Simulation summary

clean alpha-Al2O3 (0001), etch step PF3(g) → F (on 1 Al) + PF2 (on 1 Al and 1 O), with the surface's Al-O parted (PF3 breaking its P-F bond), 1.37 nm² cell by r2SCAN+rVV10 → zero-point contribution to the activation barrier measured from the adsorbed reactant -0.02 eV, ZPE correction to the transition-state energy relative to the separated reactants 0.00 eV, zero-point vibrational energy (ZPVE) correction to the pre-reaction adsorption energy 0.02 eV, ZPE correction to the reaction energy (separated reactants → product) 0.01 eV
cubic diamond (carbon), H_i–S_C pair, net spin 1 μB at charge 0 and 0 μB at charge -1 by HSE06 hybrid DFT → mass-weighted structural difference ΔQ = (Σ mi ΔR_i²)^½ between charge states 0 and -1 0.78 amu^½ Å, maximum ionic displacement between the 0 and -1 charge states 0.11 Å
P-substituted InGaZnO4 (R3m, 11.1% of the Zn sublattice, 1.4×10²¹ cm⁻³), crystal with Ga and Zn in separate layers, periodic array of neutral dopants, at the undoped r2SCAN lattice, site symmetry m, no spin-orbit coupling by r2SCAN meta-GGA (remark: not checked against measurements; the host is distorted throughout the cell; another form is close in energy, and other methods may prefer it) → dopant-induced CB edge shift (host-core reference) 0.351 eV, Bloch spectral weight of the CB edge 57 %, P-projected weight of the conduction-band edge 13 %
hydroxylated α-cristobalite SiO2(101) (single silanols, 4.9 OH/nm²), band of the Si-O stretch of OH bonded to Si (2 modes per cell) at the reacting site after the step Hf-O-H* + InMe3 → Hf-O-InMe2* + CH4 (earlier: HfCl4 binds at O-H and loses Cl as HCl, then H2O replaces the grafted group's Cl with OH, releasing HCl (three times)), 1.6 nm² cell by DFT (PBEsol) (remark: not checked against measurements; noisy force constants; the product may have lower forms) → surface-normal component of the infrared intensity per cell 110 km/mol
rhodium (space group Fm-3m, cubic), H-N interstitial pair, 108-site supercell, 2.80 Å apart, sharing 2 host neighbours, H beside 6 Rh, N beside 6 Rh by r2SCAN meta-GGA → excess relaxation volume of the pair over the two separated defects combined 0.0 Å^3, max. displacement of a matrix atom 0.11 Å, q_Bader(H) -0.08 e, minimum H-Rh distance 1.90 Å, q_Bader(N) -0.88 e, minimum N-Rh distance 1.99 Å
amorphous In-Ga-Zn oxide (In:Ga:Zn = 1:3:6), O atom (bonded to 1 Ga and 3 Zn; 3.36 Å from the defect) at an O vacancy (charge +2; the missing O was bonded to 4 Zn; nearest metals Zn at 2.4 Å, Zn at 2.8 Å, Zn at 3.0 Å, Zn at 3.1 Å and Ga at 3.6 Å) by r2SCAN meta-GGA (remark: such values missed their lab check; a learned potential made the glass; includes a lasting rearrangement of the glass) → electric quadrupole coupling constant C_Q of the O-17 nucleus 2.97 MHz, quadrupole asymmetry parameter η 0.20
amorphous indium gallium zinc oxide with an atomic ratio of In:Ga:Zn = 1:2:1, In atom (neighbours O at 2.05, 2.18, 2.20, 2.21, 2.21 and 2.49 Å; nearest metal Ga at 3.11 Å; 4.61 Å from the defect) at an O vacancy (charge +1; the missing O was bonded to 3 Ga; nearest metals Ga at 1.8 Å, Ga at 1.9 Å, Ga at 2.2 Å, Zn at 2.8 Å and Ga at 3.5 Å) by LAK on r2SCAN geometries (remark: a learned potential made the glass; this form is never the stable one in HSE06) → Ns↑ − Ns↓ in the atom's PAW sphere 0.001 electrons, atomic p spin population (PAW sphere) 0.000 electrons, d-projected spin population within the atomic PAW sphere 0.001 electrons
Wulff-shaped particle of tetragonal (P42/nmc) HfO2, with water at a chemical potential of -1.0 eV from a free molecule's energy at 0 K, from bulk and surface energies alone by one-shot HSE06 on r2SCAN+rVV10 orbitals and geometries (remark: the same calculation in r2SCAN+rVV10 missed its lab check; rough under about 2 nm) → equivalent sphere diameter below which it is more stable than the monoclinic (P21/c) phase (at that phase's density) 0.73 nm
the reaction Hf(CH3O)(MeCp)2(NH2)* → Hf(CH3O)(MeCp)2(NH)* + H* on Hf/N-terminated HfN(100) by harmonic transition-state theory on optB88-vdW//rev-vdW-DF2 (remark: the same calculation in rev-vdW-DF2 missed its lab check on barriers) → log10 of the forward rate constant in s⁻¹ at 200 °C 0.0, log10 of the forward rate constant in s⁻¹ at 300 °C 2.2, log10 of the forward rate constant in s⁻¹ at 400 °C 3.8, common logarithm of the rate constant of the back reaction in s⁻¹ per site, at 300 °C and unit coverages -0.7
TaN (space group P-62m), Zr migration by the vacancy mechanism, on Ta's site, paired with a vacancy of Ta, rich limits set by the pure elements or spontaneous vacancies, ignoring other compounds by optB86b-vdW on r2SCAN geometries (remark: the same calculation in r2SCAN missed its lab check; may not be converged with the cell's size; diffusion in real samples may be far faster) → activation energy for diffusion including vacancy formation in the tantalum-rich limit 6.55 eV, activation energy for diffusion including vacancy formation in the nitrogen-rich limit 3.87 eV
reaction SiH3CH3* → SiH2CH3* + H* on Si-terminated Mo3Si(110) precovered with 3.7 PF3 per nm², 1.35 nm² cell by harmonic transition-state theory on RPBE//rev-vdW-DF2 (remark: the saddle has no imaginary mode on a rigid slab; the layer rearranges into a higher form than its reference, and a lower one may exist) → base-10 logarithm of the reaction probability per incident gas molecule at 300 °C, if not blocked by the layer -7.1
B at an Ni site in a-Ni60Nb40, mean over sites by PBEsol on r2SCAN geometries (remark: not checked against measurements; a learned potential made the glass; only 2 sites gave a value; sites were chosen for an easy hop of the host's atom) → vacancy exchange barrier with a neighboring Ni vacancy 0.50 eV
(110) surface of silicon with one F atop every top-layer Si atom, etch step (*Si)SiF3 + Br(g) → *Si• + SiBrF3(g) (Br• breaking the last Si-Si back bond; once the site has reacted with 2 F2), 1.25 nm² cell by r2SCAN+rVV10 (remark: without the halogen atom's spin-orbit coupling) → zero-point energy correction to the transition-state energy, relative to the separated reactants -0.02 eV, ΔZPE_ads (before reaction) 0 eV, ZPE(separated products) − ZPE(separated reactants) -0.01 eV
HZO (space group Pc, monoclinic), N_O–Ga_Hf pair, polar orthorhombic phase, Hf and Zr in alternate (001) planes, charge +1, spin 1/2, on the O site with 2 Hf and 1 Zr at a mean 2.11 Å, about C1 symmetry, nucleus: Hf with 7 O at 2.08 to 2.30 Å, 3.07 Å from the atom with the most spin by HSE06 hybrid DFT → N↑ − N↓ in the atom's Voronoi cell 0.008 electrons, Ns↑ − Ns↓ in the atom's PAW sphere 0.001 electrons, PAW-sphere p spin population of the atom 0.001 electrons, d-orbital spin population in the atom's PAW sphere 0.007 electrons
zinc-blende GaAs (space group F-43m), As on Ga's site next to Mg on Ga's site, charge +1, atom: Mg with 4 As at 2.52 to 2.59 Å, part of the defect by HSE06 ΔSCF on r2SCAN geometries (remark: such values missed their lab check, which had only other elements; one k-point can split like atoms by about 0.3 eV; the frozen core may make Mg's shifts 10 to 20% too large) → Mg 2p BE shift referenced to the magnesium-on-gallium defect with charge -1 0.55 eV
bixbyite yttrium oxide, O_i–Zr_Y pair, in its lowest form at each charge by HSE06 hybrid DFT (remark: not checked against measurements) → ΔE^f (q = -1, EF = Ev, hydrostatic, ΔV/V0 = -1.5%) 13 meV, ΔE^f (q = -1, EF = Ev, hydrostatic, ΔV/V0 = +1.5%) -15 meV, E_f(ε) − E_f(0) for charge state q = -1 with EF at the VBM, biaxial strain ε = -2% in the (001) plane, most favorable orientation 10 meV, E_f(ε) − E_f(0) for charge state q = -1 with EF at the VBM, biaxial strain ε = +2% in the (001) plane, most favorable orientation -59 meV, change in defect formation energy at -1% strain under uniaxial stress along [110] for charge state -1, most favorable orientation, Fermi level at the VBM -28 meV, change in defect formation energy at +1% strain under uniaxial stress along [110] for charge state -1, most favorable orientation, Fermi level at the VBM -37 meV